DFT results

tetragonal ZnSnO₃ [I4/mcm, tetragonal] was studied in GAM, where its lowest zone-centre optic mode frequency (negative when imaginary) equals -295.9 cm-1.